Ba4AsO6 [R-3c] was studied in MACE-MPA-0 (machine-learned potential) (remark: without LO-TO splitting), where its highest zone-center phonon frequency equals 400 cm-1.

Within MS2, iron monosilicide (FeSi) [P2_1/c, no. 14] is found to have a net magnetic moment of 0.4 μB/atom. When FeSi (phase not stated) is measured, the saturation moment per atom is 0.1 μB (5 K, disordered alloy, per Fe atom, magnetisation measurements).

HfZrW2C4 (hafnium zirconium tungsten carbide) [P2/m, no. 10] was studied in DFT (r2SCAN), where its volume equals 11 Å³/atom.

Within DFT (PBEsol), SbGa3P4 [P3m1, no. 156] is found to have a formation energy of -0.1 eV/atom.